[PBEsol] MgLaRu [P31m], Ni substituting for Ru (next to 3 La and 6 Mg), 1 in 9: substitutional energy = -0.84 eV